When the (100) surface of LaPd2Al2 (P4/nmm) (film thickness 8.8 Å) is calculated with PBEsol, the average nearest-neighbor distance is 2.595 Å, the geometric slab thickness excluding atomic radii is 6.881 Å and the minimum nearest-neighbour distance is 2.467 Å. When the (100) surface of HfGeO4 (Cmmm) (film thickness 16.5 Å) is calculated with PBE, the average nearest-neighbor distance is 1.932 Å, the geometric slab thickness excluding atomic radii is 15.89 Å and the minimum nearest-neighbour distance is 1.806 Å. When the (11-20) surface of AgCoO2 (R-3m) (8.5 Å film) is calculated with PBEsol, the average nearest-neighbor distance is 1.909 Å, the geometric slab thickness excluding atomic radii is 7.028 Å and the minimum nearest-neighbour distance is 1.822 Å. When the (10-10) surface of Fe2Ni (P-3m1) (film thickness 13.5 Å) is calculated with LDA, the average nearest-neighbor distance is 2.325 Å, the geometric slab thickness excluding atomic radii is 12.10 Å and the minimum nearest-neighbour distance is 2.250 Å. We ran PBE on the (010) surface of HfTaSi (Amm2) (film thickness 7.1 Å) and found that its average nearest-neighbor distance is 2.673 Å, its geometric slab thickness excluding atomic radii is 7.624 Å and its minimum nearest-neighbour distance is 2.522 Å. We ran PBE on the (11-20) surface of In3NAsSb (P3m1) (4.2 Å film) and found that its average nearest-neighbor distance is 2.408 Å, its geometric slab thickness excluding atomic radii is 3.257 Å and its minimum nearest-neighbour distance is 2.108 Å. When the (110) surface of SrN2 (I4/mmm) (film thickness 13.6 Å) is calculated with PBE, the average nearest-neighbor distance is 1.677 Å, the geometric slab thickness excluding atomic radii is 10.92 Å and the minimum nearest-neighbour distance is 1.239 Å. We ran PBE on the (11-20) surface of WC-type NbN (P-6m2) (4.4 Å film) and found that its average nearest-neighbor distance is 2.115 Å, its geometric slab thickness excluding atomic radii is 2.779 Å and its minimum nearest-neighbour distance is 2.069 Å.